Simulation summary

[rev-vdW-DF2] N-terminated ε-TaN(10-11) with one Ta atom 0.9 Å below the surface replaced by Si: height of Si above the clean surface's top atoms = -1.16 Å, displacement of Si from the lattice site = 0.31 Å, distance from Si to the nearest N = 1.78 Å, Bader charge of Si = 1.97 e, largest displacement of a host atom = 0.28 Å